{"compound": "Si(111) with one H on each top Si atom", "system": "etch step (*Si)GeCl3 + H(g) → *Si• + GeHCl3(g) (H• breaking the last Ge-Si back bond, from the Ge side), 1.15 nm² cell", "method": "r2SCAN+rVV10", "remark": "its electronic state is in doubt; the saddle covers only a later part of the step", "zero-point correction to the activation barrier (from the start of the path) [eV]": -0.01}
{"compound": "α-cristobalite SiO2(101) with a surface F concentration of 4.9 × 10¹⁴ atoms/cm²", "system": "etch step (*O)SiF3 + CHF3(g) → *OCHF2 + SiF4(g) (CHF3 breaking the last Si-O back bond; once the site has reacted with 2 HF), 1.63 nm² cell", "method": "r2SCAN+rVV10", "zero-point correction to the activation barrier (from the adsorbed state) [eV]": -0.05, "zero-point correction to the transition-state energy (relative to the separated reactants) [eV]": -0.03, "zero-point correction to the adsorption energy before reaction [eV]": 0.02, "zero-point correction to the reaction energy (from the separated reactants to the separated products) [eV]": 0.00}
{"compound": "β-Si3N4(0001) substrate with reactive-site densities of 6.0 NH2/nm² and 6.0 NH/nm²", "system": "reaction N-H* + Si2H6 → N-SiH3* + SiH4 (first ligand exchange), 1.50 nm² cell", "method": "r2SCAN+rVV10", "zero-point correction to the activation barrier (from the adsorbed state) [eV]": -0.07, "zero-point correction to the transition-state energy (relative to the separated reactants) [eV]": -0.02, "zero-point correction to the adsorption energy before reaction [eV]": 0.05, "zero-point correction to the reaction energy (from the separated reactants to the separated products) [eV]": -0.06}
{"compound": "bare GaN(10-10)", "system": "etch step *NH + HBr(g) → Br (on 1 Ga) + *NH-H (HBr splitting its H-Br bond; once the site has reacted with 1 HBr), 0.99 nm² cell", "method": "r2SCAN+rVV10", "zero-point correction to the activation barrier (from the adsorbed state) [eV]": -0.07, "zero-point correction to the transition-state energy (relative to the separated reactants) [eV]": -0.03, "zero-point correction to the adsorption energy before reaction [eV]": 0.04, "zero-point correction to the reaction energy (from the separated reactants to the product) [eV]": 0.16}
{"compound": "MgCl2(10-14)", "system": "ligand transfer Cl* + H(Me2amd) → Me2amd* + HCl (Me2amd = N,N'-dimethylacetamidinate), which hands Me2amd to a top Mg atom (originally bonded to 5 Cl), 1.56 nm² cell", "method": "r2SCAN+rVV10", "remark": "the saddle may be that of another motion", "zero-point correction to the activation barrier (from the adsorbed state) [eV]": -0.17, "zero-point correction to the transition-state energy (relative to the separated reactants) [eV]": -0.11}
{"compound": "clean surface of amorphous HfO2", "system": "etch step CHF3(g) → CF2 (near the surface, with no covalent bond to it) + F (on 1 Hf) + H (on 1 O) (CHF3 breaking its C-F bond), 1.19 nm² cell", "method": "r2SCAN+rVV10", "remark": "one patch of a glass that a learned potential made", "zero-point correction to the activation barrier (from the adsorbed state) [eV]": -0.19, "zero-point correction to the transition-state energy (relative to the separated reactants) [eV]": -0.17, "zero-point correction to the adsorption energy before reaction [eV]": 0.02, "zero-point correction to the reaction energy (from the separated reactants to the product) [eV]": -0.08}
{"compound": "otherwise clean Si(001)-2×1, with one C atom just under the site", "system": "reaction SiH2* → SiH* + H* (decomposition of an adsorbed fragment; the group's H moves to a surface Si atom that is bonded to its site) bridging neighbouring atoms of two dimers in one row (Si and Si), 2.36 nm² cell", "method": "r2SCAN+rVV10", "zero-point correction to the activation barrier [eV]": -0.07}
{"compound": "Si0.5Ge0.5(100)-(2×1) slab whose dimer atoms each carry one H", "system": "reaction Si-H* + SiMe3(NMe2) → Si-SiMe3* + HNMe2 (ligand exchange on a hydrogen-ended surface), 1.22 nm² cell", "method": "r2SCAN+rVV10", "remark": "one random arrangement of the alloy", "zero-point correction to the activation barrier (from the adsorbed state) [eV]": 0.11, "zero-point correction to the transition-state energy (relative to the separated reactants) [eV]": 0.11, "zero-point correction to the adsorption energy before reaction [eV]": 0.01, "zero-point correction to the reaction energy (from the separated reactants to the separated products) [eV]": 0.12}
{"compound": "clean GaAs(110) surface", "system": "reaction Zn (adatom) + Ga (top layer) → Zn (top layer) + Ga (adatom) (an adatom's exchange into the top layer), 1.35 nm² cell", "method": "r2SCAN+rVV10", "zero-point correction to the activation barrier [eV]": -0.01, "zero-point correction to the reaction energy [eV]": -0.01}
{"compound": "otherwise H-terminated Ge(001)-(2×1)", "system": "reaction SbH3(g) → SbH2* + H* (dissociative adsorption) at the two atoms of one dimer (bare Ge and bare Ge), 2.56 nm² cell", "method": "r2SCAN+rVV10", "zero-point correction to the activation barrier (from the adsorbed state) [eV]": -0.05, "zero-point correction to the transition-state energy (relative to the separated reactants) [eV]": 0.00, "zero-point correction to the adsorption energy before reaction [eV]": 0.05, "zero-point correction to the reaction energy (from the separated reactants to the product) [eV]": 0.06}
{"compound": "Mo(110) clean surface", "system": "reaction WF4* → WF3* + F* (further dissociation; following WF6 → WF5* + F* and then WF5* → WF4* + F*; the grafted W is bonded to four Mo of the surface), 1.12 nm² cell", "method": "r2SCAN+rVV10", "zero-point correction to the activation barrier [eV]": -0.02, "zero-point correction to the reaction energy [eV]": 0.00}
{"compound": "bare Au(111)", "system": "etch step CHF3(g) → CHF2 (on 1 Au) + F (on 2 Au) (CHF3 breaking its C-F bond), 1.16 nm² cell", "method": "r2SCAN+rVV10", "remark": "a structure isn't fully relaxed", "zero-point correction to the activation barrier (from the adsorbed state) [eV]": -0.09, "zero-point correction to the transition-state energy (relative to the separated reactants) [eV]": -0.09}
{"compound": "NH2/H-terminated AlN(10-10) (one NH2 per surface Al, one H per surface N)", "system": "reaction N-H* + GaMe3 → N-GaMe2* + CH4 (first ligand exchange), 0.93 nm² cell", "method": "r2SCAN+rVV10", "zero-point correction to the activation barrier (from the adsorbed state) [eV]": -0.14, "zero-point correction to the transition-state energy (relative to the separated reactants) [eV]": -0.07, "zero-point correction to the adsorption energy before reaction [eV]": 0.07, "zero-point correction to the reaction energy (from the separated reactants to the separated products) [eV]": -0.02}